Calculated properties

crystal & symmetry & system & functional & remark & result \\
\hline
orthorhombic Pb$_{2}$SSe & No. 25 & -0.5% uniaxial strain parallel to [010] & GGA-PBE & - & distance from S to its farthest first-shell neighbor 3.224 angstrom; average Poisson strain 0.059 % \\
monoclinic HfTi$_{2}$NbN$_{4}$ & No. 10 & at a pressure of 16 GPa & GGA-PBEsol & - & distance from Ti to its farthest first-shell neighbor 2.093 angstrom; relative volume variation -4.711 % \\
NbW2Mo3 & C2/m & +0.8% biaxial strain in the (010) plane & PET-MAD-S 1.6 (machine-learned potential) & - & E$_{strain}$ 2.188 meV per atom; average in-plane stress (tensile positive) 2.649 GPa \\
TiSiC2 & P63mc & - & PBE0 & - & theoretical band gap E$_{g}$ 2.57 eV \\
hexagonal ZrVN$_{2}$ & No. 187 & - & GGA-PBE & without LO-TO splitting & highest-frequency Γ mode without LO–TO splitting 644 cm^-1 \\
orthorhombic NbTi$_{3}$Si$_{8}$ & No. 25 & - & PET-OMAD-S (machine-learned potential) & - & ΔE$_{f}$ -0.64 eV per atom \\
tetragonal Sc$_{2}$Ru$_{3}$Co$_{3}$C$_{2}$ & No. 115 & - & GGA-PBE & - & average volume per atom 12.4 Å³/atom \\
Cs2PdI6 & I4/mmm, No. 139 & +0.5% biaxial strain in the (001) plane & MACE-MPA-0 (machine-learned potential) & without LO-TO splitting & highest-frequency Γ mode without LO–TO splitting 196 cm^-1 \\
tetragonal BaEu$_{2}$Rh$_{4}$Ge$_{16}$ & No. 139 & - & PBE+U & - & magnetic moment per atom 0.60 μB per atom \\
tetragonal MnFe$_{6}$Co & No. 123 & P4/mmm ordering, 100% unlike pairs & r²SCAN+rVV10 & doubtful: it includes the strain energy of another functional's geometry & configurational energy relative to the ordered P4/mmm structure containing 0% unlike pairs 1.103 meV per atom \\
tetragonal SrAlP & No. 129 & - & GGA-PBEsol & without LO-TO splitting & highest-frequency Γ mode without LO–TO splitting 452 cm^-1 \\
cubic WO & No. 221 & - & MACE-MPA-0 (machine-learned potential) & - & average volume per atom 14.2 Å³/atom \\